Formula  Symmetry  Functional  Remark  Calculated bandgap [eV]
LiInF4  Pbcn  r2SCAN meta-GGA  -  5.18
Sr2NdSbO6  P21/c  HSE06 hybrid DFT  4f levels left out  5.55